DFT results

Task: estimate the r²SCAN+rVV10 result for AlSbSiO$_6$ [P3].
Answer: E$_f$ -2.53 eV per atom

Task: estimate the r²SCAN+rVV10 result for Ta$_3$Te$_5$ [C2/m].
Answer: E$_f$ -0.40 eV per atom

Task: estimate the r²SCAN result for Fe2PdSn [P3m1].
Answer: E$_f$ -0.20 eV per atom

Q: What does r²SCAN+rVV10 give for Rh$_5$As$_2$ [P4/nmm]?
A: The E$_f$ is -0.40 eV per atom.

Task: estimate the r²SCAN+rVV10 result for ScNbF7 [I4/mmm].
Answer: E$_f$ -3.75 eV per atom

Q: What does r²SCAN+U give for CrMo$_2$O$_6$ [Pnnm]?
A: The E$_f$ is -2.11 eV per atom.

Task: estimate the r²SCAN result for Sc2Co12P7 [P-6].
Answer: E$_f$ -0.74 eV per atom

Q: What does r²SCAN give for Ti$_7$Ge [C2/m]?
A: The E$_f$ is -0.18 eV per atom.